* a-InGaZnO4 (low density, 4.75 g/cc), O atom (bonded to 1 Ga and 2 Zn; 3.71 Å from the defect) at an O vacancy (charge 0; the missing O was bonded to 1 In, 1 Ga and 1 Zn; nearest metals In at 1.5 Å, Zn at 1.7 Å, Ga at 2.7 Å, Zn at 2.9 Å and Zn at 3.5 Å): LAK on r2SCAN geometries (remark: such values missed their lab check; a learned potential made the glass; includes a lasting rearrangement of the glass) ¹⁷O NMR quadrupolar coupling parameter C_Q 4.55 MHz